DFT results

Compound & Symmetry & Case & Functional & Remark & ¹⁷O principal hyperfine coupling constant (smallest in magnitude) [MHz] & Intermediate-magnitude principal value of the ¹⁷O hyperfine tensor [MHz] & ¹⁷O A-tensor eigenvalue of largest magnitude [MHz] & Core contribution to the ¹⁷O Fermi contact term [MHz] \\
\hline
α-quartz SiO2 & P3221 & P on Si's site next to interstitial H, charge -1, spin 1/2, about C1 symmetry, nucleus: O with 1 Si at 1.59 Å and 1 P at 1.72 Å, 1.72 Å from the atom with the most spin & hybrid DFT (HSE06) & this charge is never the stable one & -61.3 & -61.6 & -90.8 & 6.29 \\
monoclinic hafnium dioxide & #14 & iron interstitial (Fe(i)), charge +2, spin 2, about Ci symmetry, nucleus: O with 4 Hf at 2.17 to 2.28 Å, 2.57 Å from the atom with the most spin, mean of 2 alike & hybrid DFT (HSE06) & - & -2.51 & -2.60 & -6.86 & 0.77 \\
α-aluminium oxide & #167 & zirconium-on-aluminum substitution (ZrAl), charge -1, spin 1, about C3 symmetry, nucleus: O with 3 Al at 1.78 to 1.91 Å and 1 Zr at 2.12 Å, 2.12 Å from the atom with the most spin, mean of 3 alike & hybrid DFT (HSE06) & - & 1.26 & -2.40 & 5.72 & 2.03 \\